Cs₂MgP₂Pb in P4̄m2, no. 115 was studied in LDA (VWN), where its computed E_gap equals 0.00 eV.